* PbSrSi2O6 (No. 123): DFT-r2SCAN (remark: doubtful: it includes the strain energy of another functional's geometry) ΔE_f -2.54 eV atom⁻¹
* Cd2Pb4Se4TeS (No. 38): DFT-PBEsol ΔE_f -0.44 eV atom⁻¹
* Hg3P2 (Ia-3): r2SCAN+D4+SOC (remark: doubtful: it includes the strain energy of another functional's geometry) ΔE_f 0.17 eV atom⁻¹
* SnPtLa2O6 (No. 148): LAK (remark: doubtful: it includes the strain energy of another functional's geometry) ΔE_f -2.39 eV atom⁻¹
* SnHfSi2O8 (No. 71): DFT-PBE (remark: doubtful: it includes the strain energy of another functional's geometry) ΔE_f -2.39 eV atom⁻¹
* MoWN2 (No. 164): DFT (LDA) ΔE_f -0.95 eV atom⁻¹
* InTl2Cl3 (No. 65): DFT-PBEsol ΔE_f -0.90 eV atom⁻¹
* In3PAs2 (No. 156): DFT-PBE ΔE_f -0.25 eV atom⁻¹
* GeBiSbSe4 (No. 160): DFT (LDA) ΔE_f -0.24 eV atom⁻¹
* Ge2Au2Te5 (P-3m1), P-3m1 order with 14% unlike pairs: vdW-DF2 (remark: doubtful: it includes the strain energy of another functional's geometry) ΔE_f 0.04 eV atom⁻¹
* NiTiSi4 (No. 166): DFT-PBE ΔE_f -0.34 eV atom⁻¹
* PbCdSe2 (P3m1): MACE-MPA-0 (machine-learned potential) ΔE_f -0.50 eV atom⁻¹
* HfTa2Nb2C5 (Imm2): PET-OMAD-S (machine-learned potential) ΔE_f -0.75 eV atom⁻¹
* BeAgSb (No. 186): DFT-PBEsol ΔE_f 0.17 eV atom⁻¹
* TiCo2Be (Fm-3m): DFT-PBE ΔE_f -0.44 eV atom⁻¹
* Ga3YN4 (No. 47): DFT-PBE (remark: doubtful: it includes the strain energy of another functional's geometry) ΔE_f -0.31 eV atom⁻¹
* As2Te2O (R3m): DFT (LDA) (remark: doubtful: it includes the strain energy of another functional's geometry) ΔE_f -0.17 eV atom⁻¹
* CdMgPI (No. 156): PBE+D3(BJ) ΔE_f -0.49 eV atom⁻¹
* In3AuNi2 (No. 66): SevenNet-l3i5 (machine-learned potential) ΔE_f -0.16 eV atom⁻¹
* thortveitite-type In2Ge2O7 (No. 12): vdW-DF-cx (remark: doubtful: it includes the strain energy of another functional's geometry) ΔE_f -1.72 eV atom⁻¹
* Na2Mg3P2S (No. 123): DFT-r2SCAN ΔE_f -0.70 eV atom⁻¹
* Fe2CaSiO6 (No. 9): PBE+U ΔE_f -2.53 eV atom⁻¹
* Al3Y2BN6 (No. 156): DFT-PBE ΔE_f -0.95 eV atom⁻¹
* LiAsSe2 (No. 123): DFT-PBEsol ΔE_f -0.49 eV atom⁻¹